Simulation summary

silicon(IV) oxide (10-10) surface in P3$_1$21, α-quartz structure, 17.0 Å slab, relaxed in the 1×1 cell, a corrugated cut whose sides interlock by 1.15 Å, with O outermost on both sides, on one of the slab's two faces, for the Si atom 2.12 Å below the outermost atom by r2SCAN meta-GGA (remark: the slab may have begun to change phase, so it may depend on the thickness; may depend on the slab's thickness) -> outward displacement from the ideal bulk position -0.17 Å, in-plane displacement from the bulk position 1.94 Å, q$_{Bader}$ 3.26 e, closest Si-O contact 1.623 Å
CuAl2 in I4/mcm, (101) surface, C16 structure, 18.7 Å slab, relaxed in the 1×1 cell, cut between atomic planes 1.20 Å apart, with Al outermost on both sides, for the Cu atom 2.15 Å below the outermost atom by r2SCAN meta-GGA -> outward displacement from the ideal bulk position -0.07 Å, in-plane displacement from the bulk position 0.03 Å, q$_{Bader}$ -2.20 e, minimum Cu-Cu distance 2.409 Å
AlN in P63mc, (0001) surface, wurtzite structure, 19.9 Å slab, relaxed in the 1×1 cell, cut between atomic planes 1.90 Å apart, with Al outermost on one side and N on the other, on the side cut with N outermost, for the outermost N atom by r2SCAN meta-GGA (remark: may depend on the slab's thickness) -> outward displacement from the ideal bulk position -0.21 Å, in-plane displacement from the bulk position 0.00 Å, q$_{Bader}$ -1.94 e, closest N-Al contact 1.833 Å, atomic moment μ$_{at}$ 0.40 Bohr magnetons
scandium(III) nitride (211) surface in Fm-3m, 15.6 Å thick slab, relaxed (1×1) surface cell, cleaved between planes 0.92 Å apart, both surfaces terminated by Sc and N, N atom 1.21 Å below the topmost atom by r2SCAN meta-GGA (remark: may depend on the slab's thickness) -> outward displacement from the ideal bulk position 0.17 Å, in-plane displacement from the bulk position 0.18 Å, q$_{Bader}$ -1.78 e, closest N-Sc contact 2.071 Å
wolfram in Im-3m, step kink (step edge ∥ [1-11]) on the (110) surface, unreconstructed, from vicinal (17 14 -5), kink spacing 11.8 Å, terrace width 9.2 Å, averaged over W atoms with coordination number 12 (cutoff 3.28 Å) by DFT (PBEsol) -> atomic shift from the bulk-truncated position perpendicular to the vicinal plane (positive toward the vacuum) 0.04 Å, mean signed deviation of bond lengths from their bulk values -0.3 %, centroid of the occupied d-projected DOS with respect to E$_F$ -2.66 eV
CuZn (110) surface in Pm-3m, 16.5 Å thick slab, relaxed (1×1) surface cell, cleaved between planes 2.06 Å apart, both surfaces terminated by Cu and Zn, Zn atom 2.21 Å below the topmost atom by r2SCAN meta-GGA -> outward displacement from the ideal bulk position -0.02 Å, in-plane displacement from the bulk position 0.00 Å, q$_{Bader}$ 0.20 e, closest Zn-Cu contact 2.492 Å
TiN in Fm-3m, open step along [11-2] on the N-ended (111) surface, unreconstructed, one layer high, from the vicinal (243) surface with terraces 8.9 Å wide, second lowest-energy edge termination in PBEsol at midway chemical potentials, whose least coordinated atom is N with 2 neighbours, stoichiometric, for the N atom with 4 neighbours within 2.53 Å by DFT (PBEsol) -> atomic shift from the bulk-truncated position perpendicular to the vicinal plane (positive toward the vacuum) -0.19 Å, mean signed deviation of bond lengths from their bulk values -4.9 %
barium metatitanate (110) surface in P4mm, tetragonal perovskite structure, 16.8 Å slab, relaxed in the 1×1 cell, a cut that shares one atomic plane's atoms between the two sides, with O outermost on both sides, for the Ba atom 0.98 Å below the outermost atom by r2SCAN meta-GGA (remark: in r2SCAN the structure is unstable, or nearly so, even before it's strained; may depend on the slab's thickness) -> outward displacement from the ideal bulk position 0.17 Å, in-plane displacement from the bulk position 0.09 Å, q$_{Bader}$ 1.60 e, closest Ba-O contact 2.62 Å
elemental tantalum in Im-3m, step kink (step edge ∥ [001]) on the (110) surface, Ta atom with coordination number 12 (cutoff 3.41 Å) on the unreconstructed (14 7 -1) vicinal surface, kink spacing 11.5 Å, terrace width 7.0 Å by DFT (PBEsol) -> atomic shift from the bulk-truncated position perpendicular to the vicinal plane (positive toward the vacuum) 0.05 Å, mean signed deviation of bond lengths from their bulk values -0.3 %, centroid of the occupied d-projected DOS with respect to E$_F$ -1.71 eV
iron monoaluminide (111) surface in Pm-3m, top Al atom on the Al termination, 16.4 Å thick (1×1) slab with opposite Fe and Al terminations, cut between layers 0.82 Å apart and relaxed by r2SCAN meta-GGA (remark: a lower, probably false magnetic state was set aside) -> outward displacement from the ideal bulk position -0.04 Å, in-plane displacement from the bulk position 0.00 Å, q$_{Bader}$ 1.18 e, closest Al-Fe contact 2.415 Å
CoSi2 in Fm-3m, (210) surface, fluorite-type structure, 15.4 Å slab, relaxed in the 1×1 cell, cut between atomic planes 0.59 Å apart, with Co outermost on one side and Si on the other, on the side cut with Co outermost, for the outermost Si atom by r2SCAN meta-GGA (remark: r2SCAN probably overstates the clean faces' magnetism) -> outward displacement from the ideal bulk position 0.10 Å, in-plane displacement from the bulk position 0.28 Å, q$_{Bader}$ 0.37 e, closest Si-Co contact 2.176 Å